Computed values

reaction Ru(Me-amd)2(CO)2* → Ru(Me-amd)2(CO)* + CO* on Ru(0001) precovered with 10.1 H per nm², 1.59 nm² cell, Me-amd: N,N'-dimethylacetamidinate by r2SCAN+rVV10//rev-vdW-DF2 (remark: the same calculation in rev-vdW-DF2 missed its lab check on clean surfaces' barriers; the search may have missed a lower arrangement of the layer) -> reaction barrier measured from the adsorbed reactant 0.45 eV, apparent activation barrier, referenced to the gas-phase reactant -3.94 eV